{"compound": "Fe2MnPd3", "space_group": "#123", "system": "strained +4.5% in shear between [001] and [100]", "method": "DFT (PBE)", "average nearest-neighbor distance [Å]": 2.648, "smallest first-neighbour distance of manganese [Å]": 2.677, "distance from manganese to the furthest atom in its first coordination sphere [Å]": 2.775}
{"compound": "ordered GaP0.5As0.5", "space_group": "#115", "system": "at the lattice parameters of In2PAs", "method": "DFT (PBE)", "incompressibility [GPa]": 18}
{"compound": "NiPtSn2Zr2", "space_group": "#160", "method": "DFT (PBE)", "lattice constant a [Å]": 4.444, "lattice parameter c [Å]": 21.77, "crystallographic density D_x [g/cm³]": 9.012, "average nearest-neighbor distance [Å]": 2.680}
{"compound": "ordered Zr0.5Ti0.5Ge2O6", "space_group": "#5", "system": "strained +2.4% in shear between [001] and [010]", "method": "DFT (PBE)", "average nearest-neighbor distance [Å]": 1.792, "distance from germanium to the furthest atom in its first coordination sphere [Å]": 1.807}
{"compound": "AgCo2Ni", "space_group": "#99", "method": "DFT (PBE)", "mean atomic volume [Å^3/atom]": 13}
{"compound": "BiLuO6Ti2", "space_group": "#123", "system": "under 6 GPa", "method": "DFT-LDA", "mean atomic volume [Å^3/atom]": 11}
{"compound": "Ge2SiZr", "space_group": "#115", "method": "DFT-LDA", "mean atomic volume [Å^3/atom]": 24}
{"compound": "N6Nb5Ti", "space_group": "#187", "method": "optB88-vdW", "density of states within about 0.4 eV of the Fermi energy [states/eV per atom]": 0.278}